First-principles data

vdW-DF2 gives ordered Cd$_{0.75}$Mg$_{0.25}$Se$_{0.25}$Te$_{0.75}$ (R3m) a ΔH$_{f}$ of -0.65 eV atom⁻¹. r²SCAN+D3(BJ) predicts that NbWMo$_{2}$Se$_{8}$ (Pmm2) has a ΔH$_{f}$ of -0.77 eV atom⁻¹.